PET-OMat-S (machine-learned potential) predicts that NiRh3 [P6_3/mmc] has an enthalpy of formation of 0.06 eV per atom.

GGA-PBEsol predicts that Ba2Ca2SbBiSe [I4mm] has a conduction-band effective mass of 0.18 mₑ.